PBEsol run on Ge2O3, S_O defect in a sheet, 1/18 substitution finished: ΔE_sub = 2.8 eV
r2SCAN run on MgPt2In(100) surface (#139), t_film = 10.4 Å finished: mean nearest-neighbour (NN) spacing = 2.735 Å, slab thickness d between the centres of the outermost atoms = 9.154 Å, shortest interatomic distance = 2.595 Å